Simulation summary

AuCu4 [I4/m, No. 87]
functional: PET-OMat-S (machine-learned potential)
remark: without LO-TO splitting
maximum zone-center phonon frequency (no LO-TO splitting): 201 cm^-1